First-principles data

Co₃NiB₄ (space group Cm) was studied in mBEEF (remark: doubtful: it includes the strain energy of another functional's geometry), where its mixing energy relative to NiB and CoB in the Cmcm structure equals -1.338 meV per atom.

Within RPA@r²SCAN, CoNi3B4 (space group Cm) is found to have a mixing energy relative to NiB and CoB in the Cmcm structure of -3.323 meV per atom.